First-principles data

Fe$_{2}$MnSi (Fm-3m), +2% [111] uniaxial strain, lateral dimensions fixed
functional: PET-OMat-S (machine-learned potential)
strain-induced change in total energy: 6.186 meV atom⁻¹
longitudinal stress in uniaxial tension (+) or compression (−): 8.969 GPa

Ca$_{2}$Pb$_{3}$Sn$_{3}$ (P-4m2)
functional: PBE+SOC
electronic DOS in a window of about ±0.2 eV centered on the Fermi energy: 0.397 states/eV per atom

rhombohedral BiFeO$_{3}$ (R3c)
functional: DFT-r2SCAN
largest on-site spin moment: 3.956 Bohr magnetons
expt.: ordered moment 3.8 μB (for Fe, approximate)

GeIrPdSi (Pmn2$_{1}$)
functional: PET-OMat-S (machine-learned potential)
E$_{f}$: -0.52 eV atom⁻¹